Calculated properties

Calculations on ScTa$_{5}$ in Cmmm, orthorhombic (under 1 GPa pressure) with PET-OMAD-S (machine-learned potential) yield an enthalpy relative to the Cm structure of -99.75 meV/atom.